Computed values

## Lu-doped tetragonal (P42/nmc) ZrO<sub>2</sub> with Lu on 18.8% of cation sites and compensating vacancies on 4.69% of O sites, stress-free, Zr<sub>26</sub>Lu<sub>6</sub>O<sub>61</sub> SQS supercell, one configuration
DFT (PBEsol) results
remark: not checked against measurements; nearer to cubic than to tetragonal
direction-averaged optical permittivity: 5.32

## Sr-doped tetragonal (P42/nmc) ZrO<sub>2</sub> with Sr on 3.12% of cation sites and compensating vacancies on 1.56% of O sites, on a (111) polar-phase template at -2% epitaxial strain, in its own energetically favored orientation, one Zr<sub>31</sub>SrO<sub>63</sub> quasirandom configuration
DFT (r2SCAN) results
remark: not checked against measurements; the tetragonal cell is distorted, and is tetragonal only on average
direction-averaged optical permittivity: 4.95

## tetragonal (P42/nmc) ZrO2 with Ta on 12.5% of the cation sites and N on 6.25% of the anion sites, stress-free, one quasi-random Zr28Ta4O60N4 cell
DFT (PBEsol) results
remark: not checked against measurements
direction-averaged optical permittivity: 5.85

## (Sc, W)-codoped t-Hf<sub>0.5</sub>Zr<sub>0.5</sub>O<sub>2</sub> (P42/nmc) with dopants on 6.25% and 3.12% of cation sites, respectively, stress-free, Zr<sub>15</sub>Hf<sub>14</sub>Sc<sub>2</sub>WO<sub>64</sub> SQS supercell, one configuration
hybrid DFT (HSE06) results
remark: not checked against measurements
direction-averaged optical permittivity: 4.61

## V:ZrO<sub>2</sub>, monoclinic P21/c, with V on 12.5% and compensating vacancies on 3.12% of the cation sites, stress-free, Zr<sub>27</sub>V<sub>4</sub>O<sub>64</sub> SQS supercell, one configuration
DFT (r2SCAN) results
remark: not checked against measurements
direction-averaged optical permittivity: 5.05

## ZrO<sub>2</sub> (Pca2₁) doped with Ti at 25% of the cation sublattice, stress-free, Zr<sub>24</sub>Ti<sub>8</sub>O<sub>64</sub> SQS supercell, one configuration
DFT (PBEsol) results
remark: not checked against measurements
direction-averaged optical permittivity: 6.04

## monoclinic HfO<sub>2</sub> of space group P21/c with a cation-site Si fraction of 12.5%, dopants filling adjacent cation planes in sequence normal to the polar phase's b axis, fully relaxed Hf<sub>28</sub>Si<sub>4</sub>O<sub>64</sub> supercell
DFT (PBEsol) results
remark: not checked against measurements
direction-averaged optical permittivity: 4.80

## ZrO<sub>2</sub>:Ni (Pca2₁, 3.12% cation-site substitution, 1.56% of O sites vacant for charge balance), stress-free, Zr<sub>31</sub>NiO<sub>63</sub> SQS supercell, one configuration
r²SCAN+rVV10 results
remark: not checked against measurements
direction-averaged optical permittivity: 5.03